Computed values

Crystal; Symmetry; Theory; Magnetic moment [μB/atom]
trigonal ZrP2O6F2; P-3m1; r2SCAN+D4; 0.00
orthorhombic Zr-Mn-Fe compound ZrMnFe; Amm2; PBEsol; 0.00
Ti4TaC5; I4/m; r2SCAN; 0.00
monoclinic Ca-Pd-Cu compound Ca3PdCu; P2_1/m; r2SCAN; 0.00
cubic Pa15SbN16; Im-3m; PBEsol; 0.00
orthorhombic La-Ni-Ir compound La3NiIr2; Pnma; PBEsol; 0.00
trigonal iron iridium bromide FeIrBr6; P-31c; r2SCAN+U+rVV10; 0.00
orthorhombic strontium tin oxide SrSn2O3; Pnma; r2SCAN; 0.00